DFT results

Compound  Space group  Case  Functional  Remark  Result  observed
LiGaS2  Pna21  (010) surface, 3.9 Å film  PET-OMAD-S (machine-learned potential)  -  γ_surf 0.46 J/m^2  -
GaScO₃  C2/m, no. 12  -  GGA-PBE  -  lattice parameter a 12.95 Å; unit cell dimension b 3.194 Å; lattice constant c 6.005 Å; density ρ 4.453 g/cc; mean NN distance 1.908 Å; β (conventional cell) 102.4 °  -
Cu₃In₂AlO₆  C2/m, no. 12  -  GGA-PBEsol  -  lattice parameter a 14.87 Å; unit cell dimension b 3.131 Å; lattice constant c 6.731 Å; density ρ 6.079 g/cc; mean NN distance 1.896 Å; β (conventional cell) 108.6 °  -
(112̄0) Cd₃SSeTe surface  P3m1, no. 156  6.5 Å film  GGA-PBEsol  -  calculated bandgap 1.52 eV  -
PdPt₃Ge₂Si₂  Pm, no. 6  -  r²SCAN  doubtful: it includes the strain energy of another functional's geometry  formation energy referenced to the Pm phases of Pt₂GeSi and Pd₂GeSi -3.714 meV atom⁻¹  -
ordered AlP₀.₇₅As₀.₂₅  Amm2, no. 38  Te dopant on an As site (TeAs), under -1.2% of biaxial strain in the (001) plane, 1 in 4  LDA  -  substitution energy 1.09 eV  -
HfNbS4  P2/m  V substituting for Nb, 1 in 4  SevenNet-0 (machine-learned potential)  doubtful: it includes the strain energy of another functional's geometry  substitution energy 0.26 eV  -
In₂AlP₃  P3̄m1, no. 164  -  GGA-PBEsol  -  near-Fermi-level density of states (DOS, window half-width ≈ 0.4 eV) 0.406 states/eV per atom  -
ordered In₀.₅Ga₀.₅S  -  free-standing 2D crystal  GGA-PBEsol  -  highest Γ-point phonon frequency of the simulation cell 342.6 cm⁻¹; mixing energy relative to isostructural GaS and InS sheets 12.58 meV atom⁻¹  -
(101̄0) Na₂LiF₃ surface  P3̄m1, no. 164  8.2 Å film  GGA-PBE  -  γ_surf 0.64 J/m^2  -
Si₂As₃PO₁₄  P1, no. 1  -  GGA-PBEsol  -  mean separation ⟨d⟩ between arsenic and its 4 closest neighbors 1.699 Å  -
paratellurite (tellurium dioxide)  -  (001) face, 9.3 Å film  GGA-PBE  doubtful: it includes the strain energy of another functional's geometry  γ_surf 0.82 J/m^2  -
GeSi₂N₄  Cc, no. 9  neutral Li interstitial defect (Liᵢ), 28-atom cell, from the pure elements  SevenNet-l3i5 (machine-learned potential)  -  E_f 2.03 eV  -
In₆TeSe₃S₂  -  I dopant on a S site (IS) in a sheet, 1 in 6  GGA-PBEsol  -  calculated largest eigenvalue gap in the neighborhood of the Fermi level 1.494 eV; calculated occupied-unoccupied gap 0.000 eV  -
3R-MoTe2  R3m  sheet, 2 layers  rev-vdW-DF2  doubtful  IP 4.97 eV  MoTe2 (P63/mmc): ionisation energy 4.9 eV ((0001) face, photoemission)
tantalum ditelluride  P6₃/mmc, no. 194  Se dopant on a Te site (SeTe), 1 in 16  PBE+D3(BJ)  -  average distance from the dopant site to its 3 nearest neighbors 2.584 Å  -
hexagonal Ta5Si3  P63/mcm  neutral Ta vacancy (8-fold site), 32-atom cell  GGA-PBEsol  -  average outward breathing displacement of the defect's nearest neighbours -0.102 Å; maximum host-atom displacement 0.113 Å  -
CdMnTe2  Cm  -  HSE  -  maximum local spin moment 4.426 μB  -
ordered CdS₀.₇₅Te₀.₂₅  Amm2, no. 38  -  GGA-PBE  -  lattice parameter a 4.319 Å; unit cell dimension b 8.646 Å; lattice constant c 12.19 Å; density ρ 4.912 g/cc; mean NN distance 2.607 Å; mean separation ⟨d⟩ between sulfur and its 4 closest neighbors 2.602 Å  -
LiAg₂  P3̄m1, no. 164  -  r²SCAN  doubtful: it includes the strain energy of another functional's geometry  E_f -0.09 eV atom⁻¹  -
ordered AlSe₀.₇₅S₀.₂₅  P3m1, no. 156  As dopant on a S site (AsS), 25% As  PBE+D3(BJ)  doubtful  net spin magnetization integrated over the cell 1 μB  -
Ir3In  Pm-3m  Cd substituting for In, 1 in 8  GGA-PBEsol  -  substitution energy 0.82 eV  -
In3GaSbN3  Pm  -  r²SCAN  -  near-Fermi-level density of states (DOS, window half-width ≈ 0.4 eV) 0.192 states/eV per atom  -
V₃Bi₂  R3̄m, no. 166  -  GGA-PBEsol  -  V/N 18.5 Å^3/atom  -